formula	symmetry	case	functional	remark	formation energy with Fermi level in mid gap [eV]	most stable charge with Fermi level in mid gap [e]
GaAl₃P₄	P-43m	Ge_{P}, atomically ordered alloy, each species in equilibrium with its pure elemental phase	rev-vdW-DF2 with HSE06 band edges	not checked against measurements	2.04	-1
Mg3CdTe4	P-43m	Cu on Cd's site, an ordered alloy, with the pure elements as reservoirs	rev-vdW-DF2 with HSE06 band edges	not checked against measurements	1.15	-1
Bi₃SbTe₆	R-3m	Znᵢ, atomically ordered alloy, each species in equilibrium with its pure elemental phase	r²SCAN+rVV10 with HSE06 band edges	a lower state may be missing; not checked against measurements	0.10	2
orthorhombic antimony trisulfide	-	Bi_{S}, 4c Wyckoff site, 3 Sb neighbors at an average of 2.75 Å, chemical potentials referenced to the elemental phases (Δμ_i = 0)	rev-vdW-DF2 with HSE06 band edges	a lower state may be missing; not checked against measurements	1.51	1
rutile magnesium fluoride	-	Au_{Mg}, using elemental reference phases for the atomic chemical potentials	r²SCAN with HSE06 band edges	not checked against measurements	9.75	0.00
hafnium silicate	I4₁/amd	Gd_{Si}, using elemental reference phases for the atomic chemical potentials	r²SCAN with HSE06 band edges	not converged with the cell's size; the guest's 4f shell is frozen; not checked against measurements	3.48	-1
InAl₃As₄	P-43m	Ru_{In}, atomically ordered alloy, each species in equilibrium with its pure elemental phase	r²SCAN with HSE06 band edges	not checked against measurements	2.46	0.00
zircon-type ZrSiO₄	-	Ga_{Si}, using elemental reference phases for the atomic chemical potentials	rev-vdW-DF2 with HSE06 band edges	not checked against measurements	3.87	-1